Relaxed structures from a DFT study of an adatom of Cl on the S face on free-standing monolayer WSSe (Janus 2H)

They can include metastable forms and reference structures, such as a clean host or a free molecule. Learned potentials proposed many of the starting structures, and made any amorphous part.

A slab (ClS36Se36W36, charge +2, net moment 1 μB), relaxed in r2SCAN+rVV10:
109
Lattice="19.4011 0 0 -9.7005 16.8018 0 0 0 19" pbc="T T F"
Se 3.246 1.864 6.938
Se 6.469 1.866 6.931
Se 9.701 1.871 6.929
Se 12.933 1.866 6.931
Se 16.156 1.864 6.938
Se -1.618 4.676 6.935
Se 1.619 4.676 6.935
Se 4.85 4.669 6.938
Se 8.086 4.667 6.93
Se 11.316 4.667 6.93
Se 14.552 4.668 6.939
Se -3.238 7.47 6.932
Se 0.001 7.471 6.938
Se 3.239 7.469 6.932
Se 6.466 7.466 6.929
Se 9.701 7.47 6.928
Se 12.936 7.465 6.929
Se -4.85 10.27 6.929
Se -1.614 10.267 6.929
Se 1.615 10.267 6.929
Se 4.851 10.27 6.929
Se 8.087 10.266 6.929
Se 11.315 10.266 6.929
Se -6.464 13.063 6.934
Se -3.235 13.066 6.929
Se 0 13.071 6.929
Se 3.236 13.066 6.929
Se 6.465 13.064 6.934
Se 9.701 13.07 6.935
Se -8.078 15.859 6.935
Se -4.848 15.87 6.935
Se -1.614 15.867 6.931
Se 1.615 15.867 6.931
Se 4.849 15.87 6.935
Se 8.079 15.859 6.936
Se 0 1.868 6.982
W 6.475 -0.001 8.632
W 9.701 0.008 8.63
W 12.927 -0.001 8.632
W 1.665 2.827 8.647
W 4.861 2.801 8.638
W 8.081 2.798 8.631
W 11.321 2.798 8.631
W 14.541 2.8 8.639
W 17.737 2.827 8.647
W -3.229 5.608 8.638
W 0 5.604 8.639
W 3.23 5.607 8.638
W 6.475 5.6 8.632
W 9.701 5.608 8.629
W 12.928 5.6 8.633
W -4.853 8.408 8.63
W -1.625 8.402 8.632
W 1.626 8.402 8.632
W 4.854 8.408 8.63
W 8.08 8.397 8.629
W 11.322 8.397 8.629
W -3.228 11.198 8.629
W 0 11.208 8.629
W 3.229 11.198 8.629
W 6.472 11.194 8.631
W 9.701 11.204 8.632
W 12.93 11.194 8.631
W -8.075 13.994 8.638
W -4.847 14.004 8.632
W -1.622 13.997 8.629
W 1.623 13.997 8.629
W 4.848 14.004 8.632
W 8.076 13.994 8.638
W -6.468 16.797 8.64
W 6.468 16.797 8.64
W 9.701 16.751 8.647
S 0.001 1.869 10.043
S 3.261 1.861 10.175
S 6.476 1.864 10.167
S 9.701 1.871 10.162
S 12.926 1.863 10.167
S 16.142 1.861 10.175
S -1.622 4.689 10.177
S 1.623 4.689 10.178
S 4.857 4.674 10.166
S 8.09 4.667 10.162
S 11.312 4.667 10.162
S 14.546 4.674 10.166
S -3.241 7.476 10.165
S 0.001 7.478 10.163
S 3.242 7.476 10.165
S 6.467 7.467 10.163
S 9.701 7.472 10.161
S 12.935 7.467 10.163
S -4.849 10.271 10.162
S -1.613 10.269 10.162
S 1.614 10.269 10.162
S 4.851 10.271 10.162
S 8.088 10.263 10.162
S 11.314 10.263 10.162
S -6.458 13.057 10.163
S -3.234 13.064 10.162
S 0.001 13.072 10.16
S 3.235 13.064 10.162
S 6.458 13.058 10.164
S 9.701 13.063 10.167
S -8.07 15.847 10.176
S 8.07 15.847 10.176
S -4.843 15.867 10.165
S -1.611 15.865 10.161
S 1.612 15.865 10.161
S 4.844 15.867 10.166
Cl 0.001 1.873 12.072

A slab (ClS36Se36W36, charge +1), relaxed in r2SCAN+rVV10:
109
Lattice="19.4011 0 0 -9.7005 16.8018 0 0 0 19" pbc="T T F"
Se -0.003 1.877 6.935
Se 3.237 1.877 6.935
Se 6.467 1.866 6.935
Se 9.701 1.868 6.926
Se 12.934 1.868 6.926
Se 16.168 1.866 6.935
Se -1.619 4.671 6.929
Se 1.617 4.669 6.933
Se 4.853 4.671 6.929
Se 8.085 4.666 6.926
Se 11.318 4.667 6.924
Se 14.55 4.666 6.926
Se -3.234 7.467 6.925
Se 0 7.468 6.926
Se 3.234 7.468 6.925
Se 6.468 7.467 6.925
Se 9.702 7.466 6.926
Se 12.933 7.466 6.926
Se -4.848 10.263 6.929
Se -1.616 10.267 6.925
Se 1.617 10.267 6.925
Se 4.85 10.267 6.925
Se 8.082 10.263 6.929
Se 11.318 10.268 6.935
Se -6.459 13.059 6.934
Se -3.231 13.066 6.933
Se 0.001 13.067 6.925
Se 3.233 13.067 6.926
Se 6.465 13.066 6.933
Se 9.693 13.059 6.934
Se -4.839 15.865 6.934
Se -1.612 15.868 6.929
Se 1.617 15.869 6.925
Se 4.846 15.868 6.929
Se 8.073 15.865 6.935
Se -8.084 15.868 6.974
W 3.277 0.025 8.644
W 9.704 0.002 8.626
W 12.931 0.002 8.626
W 19.358 0.025 8.644
W -1.618 2.81 8.635
W 1.617 2.804 8.637
W 4.852 2.81 8.634
W 8.087 2.801 8.628
W 11.318 2.801 8.624
W 14.548 2.801 8.628
W -0.002 5.604 8.628
W 3.237 5.604 8.628
W 6.471 5.602 8.626
W 9.702 5.6 8.624
W 12.934 5.6 8.624
W 16.164 5.602 8.626
W -1.617 8.4 8.625
W 1.617 8.401 8.624
W 4.851 8.4 8.625
W 8.085 8.397 8.626
W 11.318 8.397 8.628
W 14.551 8.397 8.626
W -6.459 11.194 8.634
W -3.231 11.196 8.628
W 0.001 11.2 8.624
W 3.234 11.2 8.624
W 6.465 11.196 8.628
W 9.693 11.194 8.634
W -4.846 13.999 8.636
W -1.612 14.001 8.628
W 1.617 14.001 8.625
W 4.846 14.001 8.628
W 8.081 13.999 8.637
W 11.318 13.951 8.644
W -3.223 16.798 8.635
W 6.457 16.798 8.635
S -8.084 15.868 10.032
S -0.009 1.891 10.171
S 3.243 1.89 10.171
S 6.474 1.87 10.161
S 9.704 1.868 10.157
S 12.931 1.868 10.157
S 16.161 1.87 10.161
S -1.622 4.678 10.16
S 1.617 4.677 10.16
S 4.856 4.678 10.16
S 8.087 4.668 10.157
S 11.318 4.667 10.155
S 14.548 4.668 10.157
S -3.233 7.467 10.156
S 0 7.471 10.157
S 3.234 7.471 10.157
S 6.468 7.467 10.156
S 9.701 7.463 10.157
S 12.934 7.463 10.157
S -4.843 10.257 10.16
S -1.613 10.265 10.156
S 1.617 10.267 10.154
S 4.848 10.265 10.157
S 8.077 10.257 10.16
S 11.318 10.259 10.161
S -6.45 13.048 10.17
S 9.685 13.047 10.17
S -3.225 13.063 10.159
S 0.004 13.066 10.156
S 3.231 13.066 10.156
S 6.459 13.063 10.16
S -4.825 15.863 10.17
S -1.604 15.866 10.16
S 1.617 15.868 10.156
S 4.838 15.867 10.16
S 8.058 15.864 10.171
Cl -8.086 15.867 12.076

A slab (ClS36Se36W36, charge +1, net moment 2 μB), relaxed in r2SCAN+rVV10:
109
Lattice="19.4011 0 0 -9.7005 16.8018 0 0 0 19" pbc="T T F"
Se -0.005 1.87 6.715
Se 3.232 1.874 6.715
Se 6.467 1.867 6.719
Se 9.697 1.867 6.72
Se 12.931 1.87 6.72
Se 16.167 1.867 6.72
Se -1.62 4.672 6.72
Se 1.617 4.668 6.72
Se 4.847 4.669 6.72
Se 8.082 4.67 6.72
Se 11.317 4.667 6.72
Se 14.546 4.667 6.72
Se -3.233 7.468 6.72
Se -0.004 7.468 6.721
Se 3.231 7.471 6.721
Se 6.467 7.467 6.721
Se 9.696 7.467 6.72
Se 12.932 7.47 6.72
Se -4.853 10.266 6.718
Se -1.618 10.271 6.72
Se 1.617 10.268 6.721
Se 4.846 10.267 6.721
Se 8.08 10.27 6.72
Se 11.317 10.268 6.719
Se -6.466 13.068 6.713
Se -3.233 13.067 6.719
Se -0.003 13.067 6.72
Se 3.231 13.071 6.721
Se 6.466 13.067 6.72
Se 9.694 13.065 6.715
Se -8.084 15.868 6.706
Se -4.85 15.867 6.713
Se -1.617 15.871 6.718
Se 1.617 15.868 6.72
Se 4.845 15.868 6.72
Se 8.078 15.871 6.715
W 3.238 0.006 8.41
W 9.702 -0.001 8.419
W 12.931 0.006 8.419
W 19.397 0.002 8.411
W -1.619 2.807 8.418
W 1.611 2.798 8.417
W 4.851 2.8 8.418
W 8.081 2.806 8.419
W 11.311 2.799 8.419
W 14.552 2.799 8.419
W 0.001 5.599 8.419
W 3.232 5.606 8.419
W 6.461 5.599 8.419
W 9.702 5.599 8.419
W 12.932 5.606 8.419
W 16.161 5.6 8.419
W -4.849 8.4 8.419
W -1.619 8.407 8.419
W 1.611 8.4 8.42
W 4.852 8.399 8.42
W 8.082 8.407 8.419
W 11.311 8.4 8.419
W -6.467 11.206 8.416
W -3.239 11.2 8.418
W 0.002 11.2 8.42
W 3.231 11.207 8.42
W 6.461 11.2 8.419
W 9.701 11.2 8.418
W -4.85 14.001 8.416
W -1.618 14.007 8.418
W 1.611 14 8.419
W 4.852 14 8.419
W 8.083 14.008 8.417
W 11.314 13.994 8.41
W -3.238 16.799 8.416
W 6.459 16.8 8.418
S -0.006 1.867 9.949
S 3.232 1.87 9.948
S 6.467 1.865 9.949
S 16.168 1.866 9.949
S 1.617 4.665 9.949
S -4.855 10.267 9.95
S 11.319 10.269 9.949
S -6.469 13.071 9.948
S -3.234 13.068 9.948
S 6.469 13.068 9.949
S 9.697 13.068 9.948
S -8.077 15.864 9.895
S -4.854 15.868 9.948
S -1.619 15.873 9.95
S 8.08 15.873 9.949
S 9.695 1.866 9.95
S 12.932 1.871 9.95
S -1.619 4.672 9.95
S 4.845 4.666 9.95
S 8.082 4.671 9.95
S 11.318 4.667 9.951
S 14.546 4.667 9.95
S -3.233 7.467 9.95
S -0.005 7.466 9.951
S 3.231 7.471 9.951
S 6.468 7.467 9.951
S 9.696 7.467 9.95
S 12.932 7.472 9.95
S -1.619 10.272 9.951
S 1.617 10.267 9.951
S 4.846 10.267 9.951
S 8.082 10.272 9.95
S -0.005 13.068 9.951
S 3.232 13.073 9.951
S 1.617 15.868 9.95
S 4.845 15.868 9.95
Cl -7.84 15.721 12.294

A slab (ClS36Se36W36, net moment 1 μB), relaxed in r2SCAN+rVV10:
109
Lattice="19.4011 0 0 -9.7005 16.8018 0 0 0 19" pbc="T T F"
Se -0.001 1.871 6.691
Se 3.234 1.871 6.69
Se 6.467 1.867 6.694
Se 9.7 1.868 6.694
Se 12.934 1.868 6.694
Se 16.167 1.867 6.695
Se -1.617 4.669 6.694
Se 1.617 4.669 6.694
Se 4.85 4.669 6.694
Se 8.084 4.668 6.694
Se 11.317 4.668 6.694
Se 14.55 4.668 6.694
Se -3.234 7.468 6.694
Se 0 7.468 6.694
Se 3.233 7.468 6.694
Se 6.467 7.468 6.694
Se 9.701 7.468 6.694
Se 12.934 7.468 6.694
Se -4.849 10.267 6.693
Se -1.616 10.268 6.694
Se 1.617 10.268 6.694
Se 4.85 10.268 6.694
Se 8.083 10.267 6.694
Se 11.317 10.268 6.694
Se -6.464 13.066 6.69
Se -3.233 13.068 6.694
Se 0 13.068 6.694
Se 3.233 13.068 6.694
Se 6.466 13.068 6.694
Se 9.698 13.066 6.69
Se -8.084 15.869 6.684
Se -4.847 15.868 6.69
Se -1.615 15.868 6.693
Se 1.616 15.869 6.694
Se 4.848 15.869 6.694
Se 8.08 15.868 6.691
W 3.24 0.004 8.387
W 6.468 -0.001 8.392
W 9.7 0.001 8.392
W 12.933 0.001 8.392
W 16.166 -0.001 8.392
W 19.395 0.004 8.387
W -1.617 2.803 8.392
W 1.617 2.8 8.391
W 4.849 2.803 8.392
W 8.083 2.801 8.392
W 11.317 2.801 8.392
W 14.551 2.801 8.392
W -3.234 5.601 8.392
W -0.001 5.602 8.392
W 3.234 5.602 8.392
W 6.467 5.601 8.392
W 9.7 5.601 8.392
W 12.934 5.601 8.392
W -4.851 8.401 8.392
W -1.617 8.401 8.392
W 1.617 8.401 8.392
W 4.85 8.401 8.392
W 8.084 8.401 8.392
W 11.317 8.401 8.392
W -6.465 11.201 8.392
W -3.233 11.201 8.392
W 0 11.202 8.392
W 3.233 11.202 8.392
W 6.467 11.201 8.392
W 9.698 11.201 8.392
W -4.851 14.002 8.391
W -1.616 14.002 8.392
W 1.617 14.002 8.392
W 4.849 14.002 8.392
W 8.084 14.002 8.392
W 11.317 13.995 8.387
S -0.001 1.87 9.922
S 3.234 1.869 9.922
S 6.466 1.867 9.921
S 9.7 1.867 9.922
S 12.934 1.868 9.922
S 16.168 1.867 9.922
S -1.617 4.669 9.922
S 1.617 4.667 9.921
S 4.85 4.669 9.922
S 8.084 4.667 9.922
S 11.317 4.668 9.922
S 14.55 4.668 9.922
S -3.234 7.468 9.922
S 0 7.468 9.922
S 3.233 7.468 9.922
S 6.467 7.468 9.922
S 9.701 7.468 9.922
S 12.934 7.468 9.922
S -4.85 10.268 9.922
S -1.617 10.268 9.922
S 1.617 10.268 9.922
S 4.85 10.268 9.922
S 8.083 10.268 9.922
S 11.317 10.269 9.921
S -6.466 13.067 9.921
S -3.234 13.069 9.921
S 0 13.068 9.922
S 3.233 13.068 9.922
S 6.467 13.069 9.922
S 9.699 13.067 9.921
S -8.083 15.869 9.866
S -4.848 15.869 9.922
S -1.616 15.868 9.922
S 1.616 15.869 9.922
S 4.849 15.869 9.922
S 8.081 15.868 9.922
Cl -8.041 15.853 12.316

A slab (ClS36Se36W36, charge -1), relaxed in r2SCAN+rVV10:
109
Lattice="19.4011 0 0 -9.7005 16.8018 0 0 0 19" pbc="T T F"
Se 0.007 1.862 6.669
Se 3.228 1.862 6.668
Se 6.467 1.864 6.678
Se 9.702 1.865 6.684
Se 12.935 1.865 6.684
Se 16.169 1.865 6.678
Se -1.615 4.667 6.676
Se 1.617 4.661 6.679
Se 4.85 4.666 6.676
Se 8.085 4.666 6.682
Se 11.318 4.666 6.686
Se 14.551 4.667 6.682
Se -3.232 7.469 6.684
Se 0.001 7.466 6.684
Se 3.232 7.465 6.683
Se 6.466 7.468 6.683
Se 9.7 7.468 6.686
Se 12.935 7.468 6.686
Se -4.849 10.269 6.685
Se -1.616 10.269 6.687
Se 1.617 10.268 6.687
Se 4.849 10.268 6.687
Se 8.082 10.269 6.685
Se 11.317 10.268 6.684
Se -6.466 13.07 6.679
Se -3.234 13.07 6.687
Se 0 13.068 6.689
Se 3.234 13.068 6.688
Se 6.468 13.07 6.686
Se 9.7 13.069 6.679
Se -8.084 15.875 6.669
Se -4.854 15.87 6.682
Se -1.618 15.867 6.686
Se 1.617 15.867 6.688
Se 4.853 15.868 6.686
Se 8.088 15.871 6.681
W 0.011 0.005 8.38
W 3.223 0.006 8.381
W 6.464 0.001 8.38
W 9.7 -0.001 8.384
W 12.936 0 8.383
W 16.173 0.001 8.379
W -1.606 2.795 8.366
W 1.618 2.787 8.379
W 4.841 2.794 8.365
W 8.083 2.799 8.378
W 11.318 2.799 8.382
W 14.553 2.8 8.378
W -3.232 5.6 8.377
W 0.001 5.596 8.377
W 3.234 5.595 8.377
W 6.466 5.599 8.377
W 9.7 5.6 8.382
W 12.935 5.6 8.382
W -4.849 8.402 8.382
W -1.615 8.4 8.382
W 1.617 8.399 8.382
W 4.849 8.399 8.381
W 8.082 8.401 8.382
W 11.317 8.402 8.382
W -6.467 11.203 8.379
W -3.234 11.203 8.384
W 0.001 11.201 8.385
W 3.233 11.201 8.385
W 6.467 11.202 8.383
W 9.7 11.203 8.379
W -8.083 14.013 8.368
W -4.854 14.004 8.38
W -1.617 14.002 8.385
W 1.617 14.001 8.386
W 4.851 14.002 8.384
W 8.087 14.005 8.38
S 0.01 1.861 9.918
S 3.224 1.861 9.918
S 6.457 1.869 9.905
S 9.698 1.867 9.912
S 12.938 1.867 9.912
S 16.178 1.87 9.905
S -1.613 4.658 9.905
S 1.617 4.656 9.908
S 4.848 4.657 9.904
S 8.081 4.665 9.908
S 11.318 4.667 9.912
S 14.555 4.666 9.908
S -3.231 7.464 9.911
S 0.001 7.461 9.91
S 3.233 7.461 9.909
S 6.465 7.464 9.91
S 9.7 7.467 9.912
S 12.935 7.468 9.912
S -4.852 10.27 9.912
S -1.617 10.267 9.913
S 1.617 10.265 9.914
S 4.851 10.266 9.913
S 8.085 10.27 9.912
S 11.317 10.271 9.91
S -6.473 13.075 9.907
S -3.237 13.071 9.913
S 0 13.068 9.915
S 3.235 13.068 9.915
S 6.471 13.071 9.912
S 9.707 13.075 9.907
S -8.084 15.88 9.919
S -4.859 15.874 9.91
S -1.621 15.87 9.912
S 1.618 15.869 9.914
S 4.856 15.87 9.912
S 8.093 15.874 9.911
Cl 1.624 0.934 12.332

A slab (ClS36Se36W36, charge -1), relaxed in r2SCAN+rVV10:
109
Lattice="19.4011 0 0 -9.7005 16.8018 0 0 0 19" pbc="T T F"
Se 0.001 1.866 6.604
Se 3.233 1.866 6.626
Se 6.469 1.867 6.633
Se 9.702 1.867 6.638
Se 12.934 1.867 6.632
Se 16.17 1.866 6.623
Se -1.617 4.666 6.626
Se 1.618 4.665 6.627
Se 4.852 4.667 6.634
Se 8.085 4.667 6.64
Se 11.317 4.668 6.64
Se 14.551 4.669 6.632
Se -3.233 7.468 6.635
Se 0 7.467 6.633
Se 3.233 7.467 6.635
Se 6.467 7.467 6.639
Se 9.7 7.467 6.64
Se 12.934 7.468 6.638
Se -4.85 10.268 6.635
Se -1.616 10.268 6.636
Se 1.616 10.267 6.636
Se 4.849 10.267 6.635
Se 8.083 10.266 6.633
Se 11.318 10.267 6.633
Se -6.468 13.068 6.627
Se -3.233 13.068 6.633
Se 0 13.068 6.636
Se 3.233 13.068 6.632
Se 6.469 13.068 6.626
Se 9.701 13.069 6.624
Se -8.084 15.869 6.604
Se -4.851 15.869 6.627
Se -1.616 15.868 6.635
Se 1.618 15.868 6.635
Se 4.852 15.869 6.625
Se 8.086 15.869 6.604
W 0.001 -0.001 8.309
W 6.465 0 8.329
W 9.702 -0.002 8.334
W 12.938 0 8.328
W -1.604 2.793 8.317
W 1.605 2.792 8.318
W 4.849 2.799 8.326
W 8.083 2.798 8.335
W 11.32 2.799 8.334
W 14.554 2.799 8.325
W -3.232 5.599 8.328
W 0 5.597 8.325
W 3.233 5.598 8.329
W 6.465 5.6 8.335
W 9.701 5.6 8.338
W 12.937 5.6 8.335
W -4.848 8.402 8.333
W -1.616 8.4 8.332
W 1.616 8.4 8.332
W 4.849 8.401 8.334
W 8.083 8.403 8.335
W 11.318 8.403 8.335
W -6.468 11.204 8.329
W -3.233 11.202 8.332
W 0 11.201 8.333
W 3.234 11.202 8.332
W 6.468 11.203 8.329
W 9.7 11.203 8.326
W -8.084 14.016 8.317
W -4.852 14.003 8.325
W -1.617 14.001 8.332
W 1.618 14.001 8.332
W 4.853 14.003 8.324
W 8.085 14.016 8.317
W -6.48 16.795 8.318
W 6.481 16.795 8.316
S 16.179 1.86 9.849
S 0 1.844 9.856
S 3.223 1.86 9.851
S 6.461 1.864 9.861
S 9.702 1.865 9.864
S 12.942 1.865 9.859
S -1.612 4.656 9.853
S 1.612 4.656 9.854
S 4.846 4.662 9.861
S 8.082 4.665 9.866
S 11.321 4.666 9.865
S 14.556 4.662 9.859
S -3.231 7.464 9.861
S 0 7.462 9.859
S 3.231 7.464 9.862
S 6.465 7.468 9.865
S 9.701 7.47 9.866
S 12.936 7.469 9.864
S -4.852 10.271 9.861
S -1.617 10.267 9.862
S 1.617 10.267 9.862
S 4.851 10.271 9.861
S 8.085 10.274 9.86
S 11.316 10.274 9.86
S -6.474 13.077 9.854
S -3.237 13.071 9.86
S 0.001 13.069 9.862
S 3.238 13.071 9.859
S 6.475 13.078 9.853
S 9.701 13.081 9.85
S -8.102 15.879 9.856
S -4.861 15.87 9.854
S -1.62 15.868 9.861
S 1.622 15.868 9.861
S 4.863 15.87 9.852
S 8.103 15.879 9.855
Cl 9.699 16.783 12.396

A slab (ClS36Se36W36, charge -1), relaxed in HSE06:
109
Lattice="19.3317 0 0 -9.6658 16.7417 0 0 0 19" pbc="T T F"
Se 0.008 1.856 6.659
Se 3.214 1.856 6.659
Se 6.44 1.858 6.661
Se 9.665 1.858 6.662
Se 12.889 1.858 6.662
Se 16.113 1.858 6.661
Se -1.607 4.648 6.661
Se 1.611 4.643 6.668
Se 4.829 4.649 6.661
Se 8.053 4.649 6.661
Se 11.277 4.649 6.661
Se 14.5 4.649 6.661
Se -3.219 7.441 6.662
Se 0.002 7.437 6.667
Se 3.22 7.437 6.667
Se 6.441 7.44 6.663
Se 9.665 7.441 6.661
Se 12.889 7.441 6.661
Se -4.831 10.233 6.662
Se -1.61 10.231 6.666
Se 1.611 10.23 6.668
Se 4.832 10.231 6.666
Se 8.054 10.233 6.662
Se 11.277 10.232 6.66
Se -6.443 13.025 6.66
Se -3.223 13.024 6.666
Se 0 13.021 6.667
Se 3.223 13.021 6.667
Se 6.446 13.024 6.666
Se 9.666 13.025 6.66
Se -8.055 15.82 6.658
Se -4.839 15.815 6.667
Se -1.614 15.811 6.666
Se 1.611 15.81 6.666
Se 4.837 15.811 6.666
Se 8.061 15.815 6.667
W -1.602 2.785 8.348
W 4.824 2.785 8.348
W -8.055 13.962 8.347
W 0.01 0.005 8.365
W 3.212 0.005 8.365
W 6.441 0.001 8.358
W 9.665 -0.001 8.357
W 12.889 -0.001 8.357
W 16.113 0.001 8.358
W 1.611 2.779 8.365
W 8.053 2.789 8.353
W 11.277 2.789 8.354
W 14.501 2.789 8.353
W -3.22 5.579 8.353
W 0.001 5.577 8.358
W 3.222 5.577 8.359
W 6.443 5.579 8.353
W 9.665 5.58 8.353
W 12.888 5.58 8.353
W -4.832 8.371 8.354
W -1.61 8.37 8.357
W 1.611 8.37 8.36
W 4.832 8.37 8.358
W 8.054 8.371 8.354
W 11.277 8.371 8.352
W -6.444 11.163 8.352
W -3.222 11.162 8.357
W 0 11.161 8.36
W 3.222 11.161 8.36
W 6.444 11.162 8.357
W 9.667 11.163 8.352
W -4.836 13.953 8.357
W -1.612 13.952 8.359
W 1.611 13.951 8.359
W 4.834 13.952 8.359
W 8.058 13.954 8.358
S 0.008 1.855 9.899
S 3.214 1.855 9.899
S 6.436 1.863 9.88
S 9.664 1.861 9.881
S 12.89 1.861 9.881
S 16.117 1.863 9.88
S -1.61 4.642 9.881
S 1.611 4.643 9.887
S 4.832 4.642 9.881
S 8.054 4.649 9.879
S 14.5 4.649 9.878
S 11.277 4.65 9.879
S -3.222 7.438 9.881
S 0 7.437 9.885
S 3.222 7.437 9.885
S 6.444 7.438 9.882
S 9.666 7.441 9.879
S 12.888 7.441 9.879
S -4.835 10.232 9.881
S -1.612 10.23 9.884
S 1.611 10.23 9.886
S 4.834 10.23 9.884
S 8.057 10.232 9.881
S 11.277 10.233 9.878
S -6.45 13.026 9.88
S -3.225 13.023 9.884
S -0.001 13.022 9.886
S 3.223 13.022 9.886
S 6.447 13.023 9.884
S 9.672 13.026 9.88
S -8.055 15.821 9.898
S -4.839 15.815 9.886
S -1.614 15.813 9.884
S 1.611 15.813 9.884
S 4.836 15.813 9.884
S 8.061 15.815 9.886
Cl 1.613 0.928 12.342

A slab (ClS36Se36W36, charge -1), relaxed in HSE06:
109
Lattice="19.3317 0 0 -9.6658 16.7417 0 0 0 19" pbc="T T F"
Se 0 1.857 6.587
Se 3.218 1.858 6.6
Se 6.443 1.859 6.601
Se 9.667 1.859 6.602
Se 12.89 1.859 6.601
Se 16.115 1.858 6.601
Se -1.61 4.646 6.601
Se 1.61 4.646 6.601
Se 4.832 4.649 6.601
Se 8.055 4.65 6.602
Se 11.278 4.65 6.602
Se 14.501 4.65 6.601
Se -3.221 7.44 6.603
Se 0 7.439 6.603
Se 3.221 7.439 6.603
Se 6.443 7.441 6.602
Se 9.666 7.441 6.602
Se 12.889 7.441 6.602
Se -4.833 10.232 6.603
Se -1.611 10.231 6.604
Se 1.611 10.231 6.604
Se 4.833 10.232 6.603
Se 8.054 10.232 6.601
Se 11.277 10.232 6.601
Se -6.447 13.024 6.601
Se -3.223 13.022 6.603
Se 0 13.021 6.604
Se 3.224 13.022 6.603
Se 6.447 13.024 6.601
Se 9.666 13.026 6.601
Se -8.057 15.813 6.587
Se -4.836 15.812 6.601
Se -1.612 15.811 6.603
Se 1.613 15.811 6.603
Se 4.837 15.812 6.601
Se 8.058 15.813 6.587
W 0 0 8.289
W 6.442 0 8.294
W 9.666 -0.001 8.295
W 12.891 0 8.294
W -1.6 2.783 8.291
W 1.601 2.783 8.291
W 4.832 2.789 8.292
W 8.054 2.789 8.294
W 11.279 2.789 8.294
W 14.501 2.789 8.292
W -3.221 5.578 8.294
W 0 5.578 8.294
W 3.221 5.578 8.294
W 6.443 5.58 8.294
W 9.666 5.58 8.294
W 12.89 5.58 8.294
W -4.832 8.371 8.295
W -1.61 8.37 8.296
W 1.61 8.37 8.296
W 4.832 8.371 8.295
W 8.054 8.372 8.294
W 11.277 8.372 8.294
W -6.445 11.163 8.294
W -3.222 11.162 8.296
W 0 11.161 8.296
W 3.222 11.162 8.296
W 6.445 11.163 8.294
W 9.666 11.163 8.292
W -8.055 13.964 8.291
W -4.835 13.952 8.293
W -1.612 13.951 8.296
W 1.612 13.951 8.296
W 4.835 13.952 8.294
W 8.056 13.964 8.291
W -6.455 16.736 8.291
W 6.456 16.736 8.291
S 0.001 1.841 9.829
S 3.215 1.856 9.818
S 6.441 1.86 9.819
S 9.667 1.86 9.82
S 12.892 1.86 9.82
S 16.117 1.856 9.818
S -1.608 4.643 9.82
S 1.608 4.642 9.82
S 4.831 4.647 9.82
S 8.055 4.65 9.819
S 11.278 4.65 9.819
S 14.501 4.648 9.82
S -3.221 7.439 9.821
S 0 7.438 9.821
S 3.221 7.438 9.821
S 6.444 7.44 9.82
S 9.666 7.441 9.819
S 12.888 7.441 9.82
S -4.834 10.233 9.821
S -1.611 10.231 9.822
S 1.611 10.231 9.822
S 4.834 10.233 9.821
S 8.056 10.234 9.82
S 11.275 10.234 9.82
S -6.449 13.027 9.819
S -3.224 13.023 9.821
S 0 13.022 9.822
S 3.225 13.023 9.821
S 6.45 13.028 9.82
S 9.666 13.029 9.818
S -8.071 15.821 9.828
S -4.841 15.813 9.819
S -1.613 15.812 9.821
S 1.614 15.812 9.821
S 4.842 15.813 9.819
S 8.072 15.821 9.829
Cl 9.663 16.73 12.413

A slab (ClS36Se36W36, charge +1), relaxed in HSE06:
109
Lattice="19.3317 0 0 -9.6658 16.7417 0 0 0 19" pbc="T T F"
Se -0.003 1.869 6.949
Se 3.226 1.869 6.949
Se 6.443 1.86 6.945
Se 9.666 1.861 6.933
Se 12.888 1.861 6.934
Se 16.111 1.86 6.945
Se 8.056 4.65 6.934
Se 14.498 4.65 6.934
Se -1.613 4.654 6.938
Se 1.611 4.651 6.943
Se 4.835 4.654 6.938
Se 11.277 4.65 6.932
Se -3.223 7.44 6.933
Se 0 7.441 6.933
Se 3.222 7.441 6.933
Se 6.445 7.44 6.933
Se 9.667 7.44 6.934
Se 12.887 7.44 6.934
Se -4.831 10.227 6.938
Se -1.611 10.231 6.933
Se 1.611 10.231 6.932
Se 4.833 10.231 6.933
Se 8.053 10.227 6.938
Se 11.277 10.232 6.945
Se -6.438 13.014 6.949
Se -3.221 13.021 6.943
Se 0 13.021 6.933
Se 3.222 13.021 6.933
Se 6.443 13.021 6.944
Se 9.66 13.014 6.949
Se -4.824 15.81 6.949
Se -1.607 15.812 6.938
Se 1.611 15.812 6.933
Se 4.829 15.812 6.938
Se 8.045 15.81 6.949
Se -8.055 15.812 7.002
W 9.669 0.002 8.629
W 12.884 0.002 8.629
W -1.614 2.801 8.641
W 1.611 2.794 8.645
W 4.835 2.801 8.641
W 8.058 2.792 8.632
W 11.277 2.791 8.627
W 14.496 2.792 8.632
W -0.002 5.585 8.632
W 3.225 5.585 8.632
W 6.447 5.582 8.63
W 9.667 5.58 8.627
W 12.887 5.58 8.627
W 16.106 5.582 8.629
W -1.611 8.371 8.628
W 1.611 8.371 8.627
W 4.833 8.371 8.628
W 8.055 8.367 8.63
W 11.277 8.367 8.632
W 14.499 8.367 8.629
W -6.436 11.153 8.641
W -3.22 11.157 8.632
W 0.001 11.161 8.627
W 3.221 11.161 8.627
W 6.442 11.157 8.633
W 9.658 11.153 8.641
W -4.829 13.949 8.645
W 8.052 13.949 8.645
W -1.606 13.951 8.632
W 1.611 13.951 8.628
W 4.828 13.951 8.632
W -3.211 16.738 8.641
W 6.433 16.739 8.641
W 3.268 0.027 8.658
W 19.285 0.027 8.657
W 11.277 13.898 8.658
S -8.056 15.812 10.053
S -0.011 1.89 10.176
S 3.234 1.89 10.177
S 6.453 1.865 10.163
S 9.67 1.862 10.156
S 12.884 1.862 10.156
S 16.101 1.865 10.163
S -1.617 4.664 10.161
S 1.611 4.663 10.161
S 4.839 4.664 10.161
S 8.058 4.653 10.157
S 11.277 4.65 10.154
S 14.495 4.653 10.156
S -3.222 7.441 10.156
S 0 7.445 10.156
S 3.222 7.445 10.156
S 6.444 7.441 10.156
S 9.666 7.437 10.157
S 12.888 7.437 10.156
S -4.824 10.22 10.161
S -1.607 10.229 10.156
S 1.611 10.231 10.153
S 4.829 10.229 10.156
S 8.046 10.219 10.162
S 11.277 10.221 10.163
S -6.424 12.996 10.176
S -3.212 13.015 10.161
S 0.004 13.019 10.156
S 3.218 13.019 10.156
S 6.433 13.015 10.162
S 9.646 12.996 10.177
S -4.801 15.807 10.176
S -1.597 15.81 10.161
S 1.611 15.811 10.156
S 4.818 15.81 10.161
S 8.023 15.806 10.176
Cl -8.062 15.817 12.068
